| crystal | case | method | summed spin population Σρ(Pt) [electrons] | summed spin population Σρ(S) [electrons] | summed spin population Σρ(Si) [electrons] |
|---|---|---|---|---|---|
| Si-I | S-Pt pair (S_{Si}–Pt_{Si}), charge +1, spin 1/2, about C1 symmetry | DD-PBE0 on HSE06 geometries | 0.22 | 0.02 | 0.75 |